compound & space group & case & method & remark & distance from Hf to Ge (the 4 nearest Ge) [Å] & stretching force constant between Hf and Ge (the 4 nearest Ge) [eV/Å²] \\
\hline
zinc-blende GeSi & F-43m & Hf on Si's site, ordered model, neutral & hybrid DFT (HSE06) & from a small supercell, whose images affect the defect strongly & 2.59 & 9.3 \\